First-principles data

formula & theory & remark & result \\
\hline
(50$\bar{5}$4) twin boundary of WC-structured TaN & RPBE & not checked against measurements; a lower structure may exist & grain boundary energy 2.050 J/m² \\
the Σ59 (7-13)[11-2] symmetric tilt grain boundary in fcc Cu & r²SCAN & this method missed its lab check & grain boundary energy 1.018 J/m²; excess volume per area 0.34 Å \\
asymmetric 44.4° grain boundary (1 -11 5)/(-1 -1 1) (Σ21) in CsCl-type RhAl & RPBE & not checked against measurements & grain boundary energy 1.43 J/m² \\
Σ53 (6-41)[11-2] symmetric tilt grain boundary in fcc Ir & r²SCAN & this method missed its lab check & grain boundary energy 1.834 J/m²; excess volume per area 0.37 Å \\
asymmetric 46.8° grain boundary (1 -12 8)/(14 -3 2) (Σ19) in L12 Al3Sc & PBEsol & not checked against measurements & grain boundary energy 1 J/m² \\
Σ3 [1$\bar{1}$0] (55$\bar{1}$)/(117) ATGB in rocksalt TiC & PBEsol & not checked against measurements & grain boundary energy 1.987 J/m² \\
($\bar{2}$11) twin plane in monoclinic HfO$_2$ & PBEsol & not checked against measurements & grain boundary energy 1.407 J/m² \\
Σ5 (210)[001] symmetric tilt grain boundary in rock-salt HfN & RPBE & not checked against measurements & grain boundary energy 1.572 J/m² \\